When CaSrSi4 (I-4m2) is calculated with r2SCAN, the V/N is 21.6 Å³ per atom.

We ran r2SCAN+U on La2Fe2O7 (Fd-3m) and found that its V/N is 12.7 Å³ per atom.

When PdIr2Y4 (R-3m) is calculated with r2SCAN, the V/N is 22.8 Å³ per atom.

We ran r2SCAN on Np2K2S5 (Cmce) and found that its V/N is 24.9 Å³ per atom.